DFT results

| formula | space group | system | method | remark | result |
|---|---|---|---|---|---|
| orthorhombic ordered In₀.₅Al₀.₅As₀.₂₅Sb₀.₇₅ | #44 | - | r²SCAN | - | longest Sb–neighbour distance in the first coordination sphere 3.040 Å |
| orthorhombic Ta₂S₅ | #65 | - | GGA-PBEsol | - | volume 23.8 Å³ per atom |
| orthorhombic HfZr₂SiO₈ | #38 | - | LAK | doubtful | hole effective mass (harmonic mean over directions) 2.216 m_0 |
| MoNbRu2 | I4/mmm | - | GGA-PBE | - | a 4.045 Å; c lattice constant 7.509 Å; theoretical density 10.57 g/cm3; ⟨d_NN⟩ 2.759 Å; minimum first-shell distance around Mo 2.759 Å; longest Mo–neighbour distance in the first coordination sphere 2.860 Å |
| cubic HfNb₃C₄ | #215 | - | PET-OMAD-S (machine-learned potential) | without LO-TO splitting | highest Γ-point phonon frequency 704 1/cm |
| trigonal HfNbCrN₃ | #156 | +1% uniaxial deformation along [0001] | GGA-PBE | - | net magnetic moment μ 0.39 μB per atom |
| tetragonal ordered GeS₀.₅Te₀.₅ | #123 | P = 3 GPa | GGA-PBE | - | volume 22.6 Å³ per atom |
| cubic Cs₃CeBr₆ | #225 | P = 1.5 GPa | GGA-PBEsol | - | net magnetic moment μ 0.10 μB per atom |